Calculated properties

CoSi<sub>2</sub>(111) without adsorbates, its outer trilayer consisting of one Co plane between two Si planes, surface Co atom (bonded to 7 Si, and to Si of the adsorbate; 0.5 Å below the adsorbate-free surface's top heavy atom) beside reacted SiH4 (split into SiH3 (on Co) and H (on Co and Si)), adsorbed at an areal density of 0.91/nm² / r²SCAN+rVV10 (remark: other products may be lower) / shortest Co-Si bond distance: 2.23 Å / largest bond length d(Co–Si): 2.40 Å / length of the Co-Si bond to the adsorbed species: 2.36 Å